Simulation summary

Task: estimate the GGA-PBE result for AsIn4Sb3 in No. 115.
Answer: a 4.630 Å and c 12.98 Å